Computed values

HfZrO4 (Pc), Al on Hf's site next to Y on Zr's site, polar orthorhombic phase, Hf and Zr in alternate (001) planes, charge -1, spin 1/2, about C1 symmetry, nucleus: Zr with 7 O at 2.00 to 2.31 Å, 3.2 Å from the atom with the most spin by DD-PBE0 on HSE06 geometries (remark: this charge is never the stable one; the isotropic part lacks core polarization) => ⁹¹Zr anisotropic hyperfine coupling constant b (A∥ = a + 2b) -0.09 MHz
baddeleyite (zirconia), Ca substitutional on Zr, charge -1, spin 1/2, about C1 symmetry, nucleus: Zr with 7 O at 2.05 to 2.26 Å, 4.77 Å from the atom with the most spin by DD-PBE0 on HSE06 geometries (remark: this charge is never the stable one; the isotropic part lacks core polarization) => ⁹¹Zr anisotropic hyperfine coupling constant b (A∥ = a + 2b) -0.94 MHz